Simulation summary

crystal & symmetry & method & result \\
\hline
Pr4C2Br5 & C2/m & r²SCAN+rVV10 & density 5.47 g/cm³; energy above competing phases -7 meV/atom; states at Fermi level 0.16 per eV per atom \\
SnHf2B & P63/mmc & r²SCAN & density 10.84 g/cm³; cohesive energy 6.18 eV/atom; states at Fermi level 0.249 per eV per atom \\